InBi on ZnO(10-10) by DFT-r2SCAN => interfacial energy σ 0.81 J/m²